First-principles data

Task: estimate the DFT (r2SCAN) result for the (0 0 1) LaVOSe2 surface [C2/m, #12] (terminated by a half layer of Se, with a half layer of V, a half layer of Se and LaSe beneath).
Answer: magnetization integrated within the sphere around each topmost V atom 1.81 μ_B